First-principles data

compound  symmetry  theory  ΔE_f [eV atom⁻¹]  lab value
CoSn  P6/mmm  r2SCAN meta-GGA  0.1  formation enthalpy = -0.152 eV/atom (298 K)
2H-CuScO2  -  r2SCAN meta-GGA  -2.6  -
monoclinic ZnP2  -  r2SCAN meta-GGA  -0.3  ZnP2 (tetragonal, P41212): formation enthalpy = -101.7 kJ/mol (298 K)
CdRuO4  P2/c  r2SCAN meta-GGA  -1.0  -
Y5ScN6  C2/m  HSE06 hybrid DFT  -1.8  -
Nb2Ni5  Ibam  r2SCAN meta-GGA  -0.2  -
Mn3Co3Ga2  R3m  r2SCAN meta-GGA  -0.3  -
Y5Zn2Sb  I4/mcm  r2SCAN meta-GGA  -0.6  -
Er2Be2GeO7  P-421m  r²SCANh  -3.2  -
ZrGe2O6  P-31m  r²SCAN+rVV10  -2.5  -
ZnBeTe2  I-42d  r²SCAN+rVV10  -0.5  -
K2Ni3Se4  Fddd  r²SCAN+rVV10  -0.7  -